Computed values

CoAl5 in Pmmm | EAM (force field) | polycrystalline shear modulus in the Voigt-Reuss-Hill approximation 37.10 GPa | aggregate Young's modulus Y (VRH) 97.29 GPa | isotropic Poisson ratio (VRH) 0.311 | longitudinal wave velocity of the polycrystalline aggregate 6.282 km s⁻¹ | polycrystalline shear wave velocity 3.289 km s⁻¹ | Debye temperature derived from elastic moduli 438.0 K
CsLiZnO2 in I-4m2 | PBEsol | polycrystalline shear modulus in the Voigt-Reuss-Hill approximation 27.87 GPa | aggregate Young's modulus Y (VRH) 71.66 GPa | C11 139.6 GPa | C12 20.11 GPa | C13 26.63 GPa
YMn2Ga2 in I4/mmm | PET-OMat-S (machine-learned potential) (remark: not the ground state) | polycrystalline shear modulus in the Voigt-Reuss-Hill approximation 37.47 GPa | aggregate Young's modulus Y (VRH) 96.74 GPa | C11 88.22 GPa | C12 61.87 GPa | C13 69.59 GPa | C33 137.2 GPa
Mg2Bi2AsP in C2 | PBEsol | polycrystalline shear modulus in the Voigt-Reuss-Hill approximation 14.48 GPa | aggregate Young's modulus Y (VRH) 37.84 GPa | ω_max(Γ) of the simulation cell 351.4 cm-1 | isotropic Poisson ratio (VRH) 0.307 | longitudinal wave velocity of the polycrystalline aggregate 2.931 km s⁻¹ | polycrystalline shear wave velocity 1.546 km s⁻¹
Pt2Pd3 in #139 | EAM (force field) | polycrystalline shear modulus in the Voigt-Reuss-Hill approximation 62.20 GPa | aggregate Young's modulus Y (VRH) 172.5 GPa | C11 355.8 GPa | C12 184.7 GPa | C13 225.1 GPa | C33 299.0 GPa
TaNbSi in #69 | SevenNet-l3i5 (machine-learned potential) | polycrystalline shear modulus in the Voigt-Reuss-Hill approximation 77.69 GPa | aggregate Young's modulus Y (VRH) 206.6 GPa | isotropic Poisson ratio (VRH) 0.330 | longitudinal wave velocity of the polycrystalline aggregate 5.478 km s⁻¹ | polycrystalline shear wave velocity 2.761 km s⁻¹ | Debye temperature derived from elastic moduli 362.8 K
Li2BiAsO6 in #5 | PBEsol | polycrystalline shear modulus in the Voigt-Reuss-Hill approximation 34.63 GPa | aggregate Young's modulus Y (VRH) 91.27 GPa | ω_max(Γ) of the simulation cell 645.7 cm-1 | isotropic Poisson ratio (VRH) 0.318 | longitudinal wave velocity of the polycrystalline aggregate 4.754 km s⁻¹ | polycrystalline shear wave velocity 2.458 km s⁻¹
HgZn3S2Se2 in #35 | MACE-MPA-0 (machine-learned potential) | polycrystalline shear modulus in the Voigt-Reuss-Hill approximation 23.20 GPa | aggregate Young's modulus Y (VRH) 61.25 GPa | isotropic Poisson ratio (VRH) 0.320 | longitudinal wave velocity of the polycrystalline aggregate 4.008 km s⁻¹ | polycrystalline shear wave velocity 2.062 km s⁻¹ | Debye temperature derived from elastic moduli 239.9 K